crystal, space group, case, theory, remark, result
ReAlGe, No. 129, -, HSE, -, calculated E_gap 0.81 eV
CaAu2Si2, No. 139, -, HISS, -, lowest zone-centre optic mode frequency (negative when imaginary) 47.35 cm-1
Ru4Zn2GaGe, No. 123, -, r²SCAN, -, volume per atom 13.4 Å³ per atom
Y2H2SeS3, Pm, -, r2SCAN+D3(BJ), -, calculated E_gap 2.34 eV
PbSnSSe, No. 166, -2% biaxial strain in the (0001) plane, r²SCAN, -, cell parameter a 4.155 angstrom; unit-cell parameter c 42.39 angstrom; crystal density 6.869 g cm⁻³; average nearest-neighbour interatomic distance 2.952 angstrom; shortest Sn–neighbor distance in the first coordination shell 2.905 angstrom; distance from Sn to its farthest first-shell neighbor 2.982 angstrom
Si5CGe4, No. 119, -, LDA+SOC, -, calculated E_gap 0.00 eV
InAl7N5AsP2, Pm, -, r2SCAN+D3(BJ)+SOC, -, volume per atom 14.3 Å³ per atom
SrCa2In2As4, No. 12, -, HSE, -, calculated E_gap 0.99 eV
ordered HgS0.5Se0.5, No. 31, -, r²SCAN, -, lowest zone-centre optic mode frequency (negative when imaginary) 14.48 cm-1
Ti3ReNi2, No. 123, -3% uniaxial strain along [100], r²SCAN, -, volume per atom 13.8 Å³ per atom
InAsS, No. 11, +2.4% uniaxial strain along [100], HSE, -, calculated E_gap 0.00 eV
Ca3HgZn2Te6, No. 156, -, PET-OMat-S+D3(BJ) (machine-learned potential), -, formation energy from the elements -0.75 eV atom⁻¹
ordered ZrS0.5Se1.25Te0.25, No. 156, -, rVV10, -, density of states N(E) averaged over approximately EF ± 0.4 eV 0.243 states/eV per atom
cubic perovskite BaCrO3, Pm-3m, -, r2SCAN-L, not the ground state, volume per atom 12.1 Å³ per atom
Ba2GeAl, No. 160, -, HSE, -, volume per atom 39.3 Å³ per atom
LiScCuAl, F-43m, -, rev-vdW-DF2, -, lowest zone-centre optic mode frequency (negative when imaginary) 199.9 cm-1
Ba2CN2Cl2, No. 12, -, N12, -, calculated lowest direct band-gap energy E_dir 4.457 eV
Li2ScBS4, No. 82, on the lattice of Li2AlBS4, GGA-PBEsol, -, calculated E_gap 2.29 eV
Ca3Ag2Al, Cmmm, -, GGA-PBEsol, -, lowest zone-centre optic mode frequency (negative when imaginary) 30.88 cm-1
Zn3ScAlS6, R3m, -, PET-OMAD-S+D3(BJ) (machine-learned potential), -, volume per atom 19.1 Å³ per atom
NaAgF2, No. 11, -1% uniaxial strain along [100], r²SCAN, -, calculated lowest direct band-gap energy E_dir 1.822 eV
La2H2ClI3, No. 156, -, rVV10, -, lowest zone-centre optic mode frequency (negative when imaginary) 19.41 cm-1
AlB2P3, No. 156, at 4 GPa, PBE0-1/3, -, volume per atom 13.8 Å³ per atom
ordered Ba0.25Sr0.75O, No. 221, +2% biaxial strain in the (001) plane, HSE06+BSE, -, BSE refractive index at 589 nm 2.012
La6AsP3Se2, No. 5, +1.6% biaxial strain in the (100) plane, HSE, -, density of states N(E) averaged over approximately EF ± 0.4 eV 0.280 states/eV per atom; elastic strain energy 5.523 meV per atom; direction-averaged in-plane stress σip (positive for tension) 1.947 GPa
Cs2LiAg3F6, No. 5, -, GGA-PBEsol, doubtful, average ε∞ 3.117; direction-averaged n(0) 1.766
ZrSe, No. 129, -, PET-OMAD-S (machine-learned potential), -, bulk modulus K 77 GPa
ordered AlAs0.25Sb0.75, No. 115, -, PET-MAD-S 1.6 (machine-learned potential), -, polycrystalline shear modulus in the Voigt-Reuss-Hill approximation 30.99 GPa; polycrystalline Young's modulus (Hill) 78.13 GPa; second-order elastic constant C11 99.88 GPa; second-order elastic constant C12 21.72 GPa; second-order elastic constant C13 40.81 GPa; second-order elastic constant C33 82.72 GPa
Zr2TiC3, I4/mmm, -, MS0, -, volume per atom 12.2 Å³ per atom
PbTe, P63/mmc, -0.8% uniaxial strain along [11-20], HSE, -, average strain perpendicular to the loading direction 0.248 %
SrNbSbO6, No. 8, -, r²SCAN, without LO-TO splitting, highest phonon wavenumber at q = 0 (without LO–TO splitting) 847 cm-1
Ti4C3N, No. 65, -, HSE, -, calculated E_gap 0.00 eV